Calculated properties

formula & space group & theory & remark & result \\
\hline
Ti2CN & Cmc2_1 & PBEsol & doubtful: the average over energy may be far from the value at the Fermi level itself, and can even change the other way & electronic DOS in a window of about ±0.2 eV centered on the Fermi energy 0.720 states/eV per atom \\
Heusler NbCo2Al & Fm-3m & PET-OMat-S (machine-learned potential) & - & mean atomic volume 13.3 Å³/atom \\
PrGaSe2 & Pm & HSE06 & - & largest atomic spin magnetic moment 1.914 μ_B \\
Al4P3Sb & Pmm2 & PET-OMat-S (machine-learned potential) & - & mean atomic volume 22.9 Å³/atom \\